Calculated properties

Compound & Symmetry & Theory & Result \\
\hline
Sr5CaHfO8 & Immm & DFT (r2SCAN) & calculated density 5.134 g/cm³; average nearest-neighbor distance 2.319 angstrom; lattice parameter a 7.040 angstrom; lattice constant b 7.184 angstrom; c-axis lattice parameter 10.04 angstrom; average bond length from Sr to its 6 closest atoms 2.544 angstrom \\
Fe₆CrMo₂Mn₃ & Immm & DFT (PBEsol) & calculated density 8.899 g/cm³; average nearest-neighbor distance 2.437 angstrom; lattice parameter a 4.023 angstrom; lattice constant b 5.716 angstrom; c-axis lattice parameter 12.07 angstrom; average bond length from Cr to its 8 closest atoms 2.423 angstrom \\
Ca₂MgHf₉N₃ & P3̄m1 & DFT (r2SCAN) & calculated density 10.38 g/cm³; average nearest-neighbor distance 2.451 angstrom; lattice parameter a 6.416 angstrom; c-axis lattice parameter 7.865 angstrom; average bond length from Mg to its 12 closest atoms 3.182 angstrom; average bond length from Ca to its 12 closest atoms 3.224 angstrom \\
Sb2SeS3 & Cm & HSE06+D3 & calculated density 4.620 g/cm³; average nearest-neighbor distance 2.364 angstrom; lattice parameter a 15.55 angstrom; lattice constant b 3.932 angstrom; c-axis lattice parameter 11.89 angstrom; lattice parameter β (conventional cell) 124.1 degrees \\
Ca₃Zn₉InGa₂ & Fmm2 & DFT (r2SCAN) & calculated density 5.494 g/cm³; average nearest-neighbor distance 2.640 angstrom; lattice parameter a 6.109 angstrom; lattice constant b 17.93 angstrom; c-axis lattice parameter 10.63 angstrom; average bond length from Ga to its 5 closest atoms 2.524 angstrom \\
Hg₄Sn₂SiGeAs₈ & Amm2 & DFT (r2SCAN) & calculated density 6.768 g/cm³; average nearest-neighbor distance 2.511 angstrom; lattice parameter a 8.340 angstrom; lattice constant b 8.338 angstrom; c-axis lattice parameter 12.28 angstrom; average bond length from Si to its 4 closest atoms 2.400 angstrom \\
Nb2MoW3Cr2N4 & I4mm & DFT (PBEsol) & calculated density 11.77 g/cm³; average nearest-neighbor distance 2.080 angstrom; lattice parameter a 4.295 angstrom; c-axis lattice parameter 15.19 angstrom; average Mo nearest-neighbor distance 2.155 angstrom; average W nearest-neighbor distance 2.047 angstrom \\
Rb₂AuBr₄ & P4/mmm & DFT (r2SCAN) & calculated density 4.314 g/cm³; average nearest-neighbor distance 2.852 angstrom; lattice parameter a 7.644 angstrom; c-axis lattice parameter 4.528 angstrom; average bond length from Rb to its 8 closest atoms 3.528 angstrom \\
Mg₃HgTe₃Se & R3m & hybrid DFT (HSE06) & calculated density 4.743 g/cm³; average nearest-neighbor distance 2.689 angstrom; lattice parameter a 9.005 angstrom; c-axis lattice parameter 11.00 angstrom; average bond length from Te to its 4 closest atoms 2.795 angstrom; average bond length from Se to its 4 closest atoms 2.653 angstrom \\
HfZr₃O₈ & P422 & hybrid DFT (HSE06) & calculated density 7.288 g/cm³; average nearest-neighbor distance 2.075 angstrom; lattice parameter a 5.105 angstrom; c-axis lattice parameter 5.072 angstrom; average bond length from Zr to its 4 closest atoms 2.101 angstrom; average bond length from Hf to its 4 closest atoms 2.197 angstrom \\
Zr₆Ti₃VAg₂ & I4mm & DFT (PBEsol) & calculated density 6.931 g/cm³; average nearest-neighbor distance 2.928 angstrom; lattice parameter a 4.382 angstrom; c-axis lattice parameter 23.90 angstrom; average bond length from Ti to its 12 closest atoms 2.998 angstrom; average bond length from V to its 12 closest atoms 2.957 angstrom \\
In₃GaAlAsSb₄ & Pm & DFT (r2SCAN) & calculated density 5.286 g/cm³; average nearest-neighbor distance 2.672 angstrom; c-axis lattice parameter 18.39 angstrom; lattice parameter β (conventional cell) 97.97 degrees; average bond length from In to its 4 closest atoms 2.795 angstrom; average bond length from Ga to its 4 closest atoms 2.656 angstrom \\
Ca₂PdRh₃Ge₂P₂ & C2 & DFT (r2SCAN) & calculated density 6.880 g/cm³; average nearest-neighbor distance 2.535 angstrom; lattice parameter a 5.788 angstrom; lattice constant b 10.11 angstrom; c-axis lattice parameter 5.797 angstrom; lattice parameter β (conventional cell) 90.40 degrees \\
Sb2Se5 & C2/m & rev-vdW-DF2 & calculated density 4.927 g/cm³; lattice constant b 3.843 angstrom; lattice parameter β (conventional cell) 102.7 degrees; average bond length from Se to its 2 closest atoms 2.680 angstrom \\
Rb₃RhClF₅ & Cm & hybrid DFT (HSE06) & calculated density 3.225 g/cm³; average nearest-neighbor distance 2.252 angstrom; lattice parameter a 11.30 angstrom; lattice constant b 6.433 angstrom; c-axis lattice parameter 7.046 angstrom; lattice parameter β (conventional cell) 100.0 degrees \\
TiCu₉ & C2/m & DFT (r2SCAN) & calculated density 8.604 g/cm³; average nearest-neighbor distance 2.534 angstrom; lattice parameter a 8.107 angstrom; lattice constant b 3.602 angstrom; c-axis lattice parameter 8.192 angstrom; lattice parameter β (conventional cell) 90.69 degrees \\